r2SCAN predicts that LuYO2F2 (space group R3m, no. 160) has a bulk modulus B0 of 153 GPa.
r2SCAN predicts that Ti2SiC MAX phase has a bulk modulus B0 of 174 GPa.
r2SCAN gives Li4LaPd2 (space group P42/mnm, no. 136) a bulk modulus B0 of 41 GPa.
r2SCAN predicts that Nd2ScSi2 (space group P4/mbm) has a bulk modulus B0 of 79 GPa.
r2SCAN+rVV10 gives CdAlSbTe (space group Pca21) a bulk modulus B0 of 48 GPa.
r2SCAN+rVV10 predicts that Pt2InSb (space group P-6m2, no. 187) has a bulk modulus B0 of 148 GPa.
r2SCAN predicts that SrNi4Cu8 (space group I4/mmm, no. 139) has a bulk modulus B0 of 129 GPa.
r2SCAN+rVV10 predicts that PbTe2 (space group I4/mcm) has a bulk modulus B0 of 44 GPa.